compound; symmetry; case; theory; remark; result
tantalum dioxide; Immm; -; r²SCAN+rVV10; -; formation energy per atom -2.93 eV atom⁻¹
Na3Os5Pb2; P-3m1; -; r2SCAN; -; formation energy per atom -0.04 eV atom⁻¹
Rh2SnTa; I4/mmm; -; r2SCAN; the magnetic order is undecided; "maximum local magnetic moment 0.16 μ_B; saturation magnetic polarisation J_s 0.08 T; abs(P(E_F)) 22 %; energy change from FM to the most stable non-FM ordering 1 meV per magnetic atom"
MnSb2Zr6; P-62m; -; r2SCAN; -; magnetic moment 0.00 μ_B/atom
IO3SbTe; R32; -; r2SCAN; -; V/N 24.5 Å^3/atom
B6Co20Ni3; Fm-3m; -; r2SCAN; -; formation energy per atom -0.07 eV atom⁻¹
Mn2CrSbS6; C2/c; -; r²SCAN+U+rVV10; the magnetic order is undecided; magnetic moment 0.30 μ_B/atom
AlCrFeScTe6; Cm; -; r²SCAN+rVV10; -; magnetic moment 0.30 μ_B/atom
Sb3Si2; C2/m; -; r²SCAN+rVV10; -; V/N 29.8 Å^3/atom
Li4Mg2Nb2S9Zn; C2/m; -; r2SCAN; -; magnetic moment 0.00 μ_B/atom
PuCmFe4; R-3m; -; r2SCAN; -; "G-modulus 25 GPa; elastic modulus (E) 70 GPa"
CoMn3; Pm-3m; no spin; r2SCAN; -; "ρ_calc 9.05 g/cc; cohesion energy 3.14 eV atom⁻¹; DOS at the Fermi level 1.251 per eV per atom"
BCCeCsN2O3; P-1; -; r²SCAN+rVV10; -; "G-modulus 19 GPa; elastic modulus (E) 52 GPa"
Cu2TaO4; Pnma; -; r²SCAN+rVV10; the magnetic order is undecided; magnetic moment 0.14 μ_B/atom
Se3V2; R-3c; -; r²SCAN+rVV10; -; formation energy per atom -0.96 eV atom⁻¹
GeMn8Nb4Sn3; Pm-3m; -; r2SCAN; -; formation energy per atom -0.12 eV atom⁻¹